Calculated properties

Au1 Ir2 Zn3 (101) surface (space group #123), film thickness 11.6 Å by optPBE-vdW (remark: doubtful: it includes the strain energy of another functional's geometry) => γ_surf 1.74 J/m²